Simulation summary

Q: What does r2SCAN+rVV10 give for half-Heusler CoSbZr?
A: The net spin moment is 0.0 μ_B/atom.

Task: estimate the DFT-r2SCAN result for ordered Rb0.5Na0.5CdBi [Amm2, No. 38].
Answer: net spin moment 0.0 μ_B/atom

Task: estimate the DFT-r2SCAN result for GdCoSi3 (gadolinium cobalt silicide) [Pm-3m, No. 221].
Answer: net spin moment 0.0 μ_B/atom

Task: estimate the DFT-HSE06 result for Cs5AuSe2 (cesium gold selenide) [Imm2, No. 44].
Answer: net spin moment 0.0 μ_B/atom

Q: What does DFT-r2SCAN give for SrZnOsO5 (strontium zinc osmium oxide) [C2/c, No. 15] (remark: the magnetic order is undecided)?
A: The net spin moment is 0.2 μ_B/atom.

Q: What does r2SCANh give for Li5Lu5Mg2O12 (lithium lutetium magnesium oxide) [P42/nmc, No. 137]?
A: The net spin moment is 0.0 μ_B/atom.

Task: estimate the DFT-r2SCAN result for NiCoO3 (nickel cobalt oxide) [R-3m, No. 166].
Answer: net spin moment 0.0 μ_B/atom

Task: estimate the DFT-PBE result for La2Au7Sb3 (lanthanum gold antimonide) [P321, No. 150].
Answer: net spin moment 0.0 μ_B/atom

Q: What does r2SCAN+D4 give for La2Te3 (lanthanum telluride) [R-3c, No. 167]?
A: The net spin moment is 0.0 μ_B/atom.

Task: estimate the DFT-r2SCAN result for O7Ra2Si2Sr [P-421m, No. 113].
Answer: net spin moment 0.0 μ_B/atom

Q: What does r2SCAN+U give for BaSrCo2O5 (barium strontium cobalt oxide) [P4/mmm, No. 123]?
A: The net spin moment is 0.0 μ_B/atom.

Q: What does DFT-HSE06 give for BaGaGeH [P3m1, No. 156]?
A: The net spin moment is 0.0 μ_B/atom.

Task: estimate the DFT-r2SCAN result for intermetallic Nb4Ir4Ga4Al [P-43m, No. 215].
Answer: net spin moment 0.0 μ_B/atom

Task: estimate the DFT-r2SCAN result for intermetallic K3Bi8 [P-4m2, No. 115].
Answer: net spin moment 0.0 μ_B/atom

Task: estimate the DFT-r2SCAN result for Li2MnO2 (lithium manganese oxide) [Immm, No. 71].
Answer: net spin moment 0.0 μ_B/atom

Task: estimate the DFT-PBE result for KMgCoH6 [C2/m].
Answer: net spin moment 0.0 μ_B/atom

Q: What does HSEsol give for PbMg2Cl6 (lead magnesium chloride) [P-31m, No. 162]?
A: The net spin moment is 0.0 μ_B/atom.

Q: What does r2SCAN+rVV10 give for K2ThCl6 (potassium thorium chloride) [P-3, No. 147]?
A: The net spin moment is 0.0 μ_B/atom.

Task: estimate the DFT-r2SCAN result for intermetallic AuTl3 [Pm-3m, No. 221].
Answer: net spin moment 0.0 μ_B/atom

Q: What does r2SCAN+rVV10 give for InAl2Cl5F2 [C2/m]?
A: The net spin moment is 0.0 μ_B/atom.

Task: estimate the DFT-PBE result for KNi2Te3 (potassium nickel telluride) [P-3m1, No. 164].
Answer: net spin moment 0.0 μ_B/atom

Task: estimate the DFT-PBEsol result for RbV3Sb5 (rubidium vanadium antimonide) [P6/mmm, No. 191].
Answer: net spin moment 0.0 μ_B/atom

Q: What does DFT-PBE give for C8Cl2Co3Y5 [P1, No. 1]?
A: The net spin moment is 0.0 μ_B/atom.

Task: estimate the r2SCAN+rVV10 result for TlNbO3 [Fd-3m].
Answer: net spin moment 0.0 μ_B/atom

Q: What does DFT-PBE give for NiPd3Pt2Si3 (nickel palladium platinum silicide) [Amm2, No. 38]?
A: The net spin moment is 0.0 μ_B/atom.

Q: What does DFT-r2SCAN give for Cs2NaCoI6 [Fm-3m]?
A: The net spin moment is 0.0 μ_B/atom.

Q: What does DFT-r2SCAN give for LiScZnP2 [P3m1]?
A: The net spin moment is 0.0 μ_B/atom.

Task: estimate the r2SCAN+D4 result for Br6NbSe2Th [C2/m, No. 12].
Answer: net spin moment 0.0 μ_B/atom

Task: estimate the r2SCAN+D4 result for BrCl4Sb [Pmmn, No. 59].
Answer: net spin moment 0.0 μ_B/atom

Task: estimate the DFT-r2SCAN result for K2Mn4S5 [C2/m].
Answer: net spin moment 1.8 μ_B/atom

Q: What does DFT-r2SCAN give for intermetallic MgIn5 [P-3m1, No. 164]?
A: The net spin moment is 0.0 μ_B/atom.

Q: What does DFT-r2SCAN give for KMnGa2As (potassium manganese gallium arsenide) [P4/mmm, No. 123]?
A: The net spin moment is 0.0 μ_B/atom.